DFT results

Formula  Symmetry  Case  Method  Result
tetragonal Sr3TiVO7  I4mm, #107  -  r2SCAN+U  modulus of elasticity in shear 86 GPa; E 216 GPa
trigonal Mg3MnTe4  P-3m1, #164  -  DFT-r2SCAN  bulk elastic modulus 51 GPa
NiIrP  Pnma  (410) surface, no spin  DFT-r2SCAN  γ_surf 1.51 J m⁻²
Sc6WO12  R-3  -  DFT-r2SCAN  LTC in the direction of easiest heat flow at 300 K from the phonon Boltzmann equation at the r2SCAN level 7.08 W/m·K